Q: What does HISS give for K incorporated on the Ga sublattice (K_Ga) in beta-Ga₂O₃ (on Ga bonded to 4 O at 1.84 Å on average, magnetization 4 μB per cell at charge +2 and 3 μB per cell at charge +1, not the lowest-energy form at charge +1) (remark: the same atoms are lower as another defect; the spin is unsure; such values missed their lab check)?
A: The relaxation energy in charge state +2, from the equilibrium geometry of charge state +1 is 1.32 eV, the HR factor, q = +2, starting at the q = +1 geometry is 34, the effective vibrational energy ħΩ of the charge +2 state along the +2/+1 configuration coordinate is 33 meV, the relaxation energy in charge state +1, from the equilibrium geometry of charge state +2 is 1.41 eV, the HR factor, q = +1, starting at the q = +2 geometry is 35 and the effective vibrational energy ħΩ of the charge +1 state along the +2/+1 configuration coordinate is 36 meV.

Task: estimate the DFT (r2SCAN) result for an Au interstitial defect (Auᵢ) in ordered Mg₀.₁₂₅Zn₀.₈₇₅Se (space group F4̄3m) (atomically ordered alloy) (remark: the spin is unsure; a lower state may be missing).
Answer: no. of unpaired e⁻ (charge +1) 0.0, no. of unpaired e⁻ (charge 0) 1, no. of unpaired e⁻ (charge -1) 0.0 and local magnetic moment on the Au atom in charge state 0, within its PAW sphere 0.17 μB